DFT results

Ba4NBr4F (I222, No. 23) by r2SCAN+rVV10 → volume 31.6 Å³ per atom